Calculated properties

Ir(100): cyclo[CCCH₂CH₂CCH(O)CH₂CH₂]* → cyclo[CCCH₂CH₂CH(O)CCH₂CH]* + H* by harmonic transition-state theory on RPBE//rev-vdW-DF2 => log10 of the forward rate constant in s⁻¹ (200 °C) 6.4, log10 of the forward rate constant in s⁻¹ (300 °C) 7.6, log10 of the forward rate constant in s⁻¹ (400 °C) 8.5, log10 of the backward rate constant in s⁻¹ (300 °C, per site at unit coverages) 5.1
a-In-Zn-O (cation ratio In:Zn = 2:1), 96 O atoms, melt-quench model no. 7, without defects by LAK on r2SCAN geometries (remark: such values missed their lab check; a learned potential made the glass) => mean size of the quadrupole coupling C_Q of ¹⁷O (over all) 2.57 MHz, mean size of the quadrupole coupling C_Q of ¹⁷O (over the 20 bonded to 3 metals) 3.76 MHz, mean size of the quadrupole coupling C_Q of ¹⁷O (over the 76 bonded to 4 metals) 2.26 MHz
interfacial Pd in the Rh(111)/Ti-TiN(111) coincidence interface (Ti-terminated TiN), 1.00 nm² of interface per solute atom, surface cell ratio 16:13, relative rotation 13.9°, residual TiN strain -0.4% / -0.4% by DFT (r2SCAN) (remark: not checked against measurements; an idealized interface, with no sites tried inside the TiN) => segregation energy from a substitutional site in bulk Rh (negative if bound) (most stable site) -0.17 eV
amorphous InGaZnO₄ generated with a cooling rate of 3 K/ps, O atom (bonded to 1 In, 1 Ga and 1 Zn; 3.66 Å from the defect) at an O vacancy with one H 2.4 Å away (charge -1; as H on metal; the missing O was bonded to 2 Ga and 1 Zn; the metals nearest to the vacant site are Zn at 1.4 Å, Ga at 1.4 Å, Ga at 2.0 Å, Zn at 3.4 Å and Zn at 3.7 Å) by HSE06 on r2SCAN geometries (remark: such values missed their lab check; a learned potential made the glass; it may ionize in a larger cell; metals trap two of the electrons, and in HSE06 such forms are almost never as stable as charge +1) => quadrupole coupling C_Q of ¹⁷O 4.75 MHz
rutile GeO2 (space group P42/mnm), Ga on Ge's site next to Si on Ge's site, charge 0, spin 1/2, about Cs symmetry, nucleus: Ge with 6 O at 1.87 to 1.92 Å, 4.27 Å from the atom with the most spin, mean of 2 alike by hybrid DFT (HSE06) (remark: the isotropic part lacks core polarization) => isotropic ⁷³Ge hyperfine coupling a 1.84 MHz, axial ⁷³Ge hyperfine coupling b (A∥ = a + 2b) -0.10 MHz
(100) surface of Si₀.₅Ge₀.₅ in the 2×1 reconstruction with one F at each end of every dimer, etch step F2(g) → F (on a further Ge and a further Si) + F (on the site's neighbour Si), with the surface's Ge-Si parted (the first reaction of F2 near the Ge-Si dimer bond of (*Ge)(*Si)(*SiF)GeF), at a site with one Ge that starts bonded to F at 1.75, Si at 2.40, Si at 2.47 and Ge at 2.44 Å, 1.22 nm² cell by r2SCAN+rVV10 (remark: one random arrangement of the alloy; the saddle may be that of another motion) => F-F distance at the transition state (a bond that the reaction breaks) 1.40 Å
adsorbate-free InAs(110), etch step PF3(g) → F (on 1 In) + PF2 (on 1 As) (PF3 breaking its P-F bond), lateral cell size: 1.57 nm² by r2SCAN+rVV10 (remark: its k-points omit Γ, so the gap may be too wide) => highest occupied level of the slab (before the step, relative to vacuum) -5.40 eV, lowest unoccupied level of the slab (before the step, relative to vacuum) -3.72 eV
H-terminated 4H-SiC(0001̄), one H per top C atom, etch step (*Si)3CH + Br(g) → (*Si)3C• + HBr(g) (Br• taking H), in-plane supercell area: 0.98 nm2 by rev-vdW-DF2//r2SCAN+rVV10 (remark: not checked against measurements; on the hexagonally stacked one of this polytype's two terraces; the gas has taken charge in one state, which semilocal DFT tends to put too low; without the halogen atom's spin-orbit coupling) => adsorption energy before reaction (negative if bound) -1.08 eV